Calculated properties

We ran ωB97M-V/SMD//B3LYP-D4 on the silicon nitride wet-etch step in which aqueous H3O⁺ breaks the Si-N bond of the model cluster Si(NH2)3-N(SiH3)2 by acid hydrolysis (explicit solvation by 3 further H2O, 1 mol dm⁻³ etchant, by an associative mechanism) (remark: this method missed its lab check) and found that its electronic energy of the product complex relative to the separated reactants is -186.2 kJ/mol. When the aqueous cleavage of the Si-N bond of Si(NH2)3-NHSiH3 (a cluster model of silicon nitride) by acetic acid (3 further explicit waters, etchant at 1 mol/L, associative path) is calculated with ωB97M-V/SMD//B3LYP-D4 (remark: this method missed its lab check), the electronic energy of the product complex relative to the separated reactants is -104.5 kJ/mol. We ran ωB97M-V/SMD//B3LYP-D4 on the breaking of the Si-O bond in a cluster model of SiO2, Si(OH)3-OSi(OSiH3)3, on reaction with HF in the aqueous phase (explicit solvation by 3 further H2O, 1 mol dm⁻³ etchant, by an associative mechanism) (remark: this method missed its lab check) and found that its electronic energy of the product complex relative to the separated reactants is -49.6 kJ/mol. When aqueous Si-N scission with OH⁻ as the etching species (Si(NH2)3-NHCH3 cluster for SiCN) (explicit solvation by 3 further H2O, 1 mol dm⁻³ etchant, by an associative mechanism) is calculated with ωB97M-V/SMD//B3LYP-D4 (remark: this method missed its lab check), the electronic energy of the product complex relative to the separated reactants is -104.2 kJ/mol. When the Si–Si cleavage step involving two HF molecules in aqueous silicon etching (cluster model Si(SiH3)2(OH)-SiH3) (3 additional explicit water molecules, 1 M preassociated etchant, associative pathway) is calculated with ωB97M-V/SMD//B3LYP-D4 (remark: this method missed its lab check), the electronic energy of the product complex relative to the separated reactants is -132.9 kJ/mol. We ran ωB97M-V/SMD//B3LYP-D4 on the aqueous cleavage of the Si-Si bond of Si(OSiH3)(SiH3)(OH)-SiH3 (a cluster model of silicon with oxygen) by OH⁻ (explicit solvation by 3 further H2O, 1 mol dm⁻³ etchant, by an associative mechanism) (remark: this method missed its lab check) and found that its electronic energy of the product complex relative to the separated reactants is -190.2 kJ/mol. We ran ωB97M-V/SMD//B3LYP-D4 on the aqueous cleavage of the Si-O bond of Si(OSiH3)3-OH (a cluster model of SiO2) by HF2⁻ (3 further explicit waters, etchant at 1 mol/L, associative path) (remark: this method missed its lab check) and found that its electronic energy of the product complex relative to the separated reactants is -88.2 kJ/mol. We ran ωB97M-V/SMD//B3LYP-D4 on Si-Si scission by HF2⁻(aq) (Si model cluster: Si(OH)2F-SiH3) (explicit solvation by 3 further H2O, 1 mol dm⁻³ etchant, by an associative mechanism) (remark: this method missed its lab check) and found that its electronic energy of the product complex relative to the separated reactants is -192.3 kJ/mol. We ran ωB97M-V/SMD//B3LYP-D4 on the breaking of the W-O bond in a cluster model of WO3, WO2(OH)-OWO2OH, on reaction with H2SO4 in the aqueous phase (reactants plus 3 explicit H2O, preformed etchant complex conc. 1 M, incoming group attaches to the metal first) (remark: this method missed its lab check; includes the metal's uptake of water; the metal may hold too few waters; forms with a further bridge, which can be much lower, were left out) and found that its electronic energy of the product complex relative to the separated reactants is -60.6 kJ/mol. When the aqueous cleavage of the Si-O bond of Si(OSiH3)2(OH)-OH (a cluster model of SiO2) by H3PO4 (3 further explicit waters, etchant at 1 mol/L, associative path) is calculated with ωB97M-V/SMD//B3LYP-D4 (remark: this method missed its lab check), the electronic energy of the product complex relative to the separated reactants is -51.3 kJ/mol. When the cleavage of the Si-H bond in Si(OH)3-H by aqueous F⁻ (explicit solvation by 3 further H2O, 1 mol dm⁻³ etchant, by an associative mechanism) is calculated with ωB97M-V/SMD//B3LYP-D4 (remark: this method missed its lab check), the electronic energy of the product complex relative to the separated reactants is -99.5 kJ/mol. We ran ωB97M-V/SMD//B3LYP-D4 on the aqueous cleavage of the Si-N bond of Si(NH2)2F-NHSiH3 (a cluster model of silicon nitride) by water (no further explicit waters, etchant at 1 mol/L, associative path) (remark: this method missed its lab check) and found that its electronic energy of the product complex relative to the separated reactants is -52.3 kJ/mol. We ran ωB97M-V/SMD//B3LYP-D4 on the aqueous cleavage of the Si-Si bond of SiH(SiH3)(OH)-SiH3 (a cluster model of silicon) by HF2⁻ (3 further explicit waters, etchant at 1 mol/L, associative path) (remark: this method missed its lab check) and found that its electronic energy of the product complex relative to the separated reactants is -165.8 kJ/mol. We ran ωB97M-V/SMD//B3LYP-D4 on the aqueous cleavage of the Si-N bond of Si(NH2)2(OH)-NH2 (a cluster model of silicon nitride) by OH⁻ (3 further explicit waters, etchant at 1 mol/L, associative path) (remark: this method missed its lab check) and found that its electronic energy of the product complex relative to the separated reactants is -106.0 kJ/mol. We ran ωB97M-V/SMD//B3LYP-D4 on Si–C bond cleavage by aqueous HF2⁻ in the low-k organosilicate cluster model SiF3-CH3 (explicit solvation by 4 further H2O, 1 mol dm⁻³ etchant, by an associative mechanism) (remark: this method missed its lab check) and found that its electronic energy of the product complex relative to the separated reactants is -186.1 kJ/mol. We ran ωB97M-V/SMD//B3LYP-D4 on acid-mediated (H3O⁺) hydrolytic scission of the Si–O bond in aqueous Si(OH)3-OAl(OH)2(H2O) (a molecular model of aluminum silicate) (explicit solvation by 3 further H2O, 1 mol dm⁻³ etchant, by an associative mechanism) (remark: this method missed its lab check; includes the metal's uptake of water; the metal may hold too few waters; forms with a further bridge, which can be much lower, were left out) and found that its electronic energy of the product complex relative to the separated reactants is -59.5 kJ/mol.